Q: What does r2SCAN+rVV10 give for a free-standing (010) film of 6 cation layers cut from antipolar orthorhombic (Pbca) ZrO2 (indexed on a 10.1 × 5.3 × 5.1 Å cell, in-plane lattice relaxed, with areas as cut, bare) (remark: not checked against measurements)?
A: The lower principal in-plane strain from the bulk's lattice (positive if tensile) is 0.42 %, the higher principal in-plane strain from the bulk's lattice (positive if tensile) is 1.53 % and the energy gained by relaxing the in-plane lattice is 10.2 meV per cation.